DFT results

Calculations on V2MnH6 (I4/mmm, No. 139) with r²SCAN yield a shear modulus of 64 GPa and a Young's modulus of 161 GPa.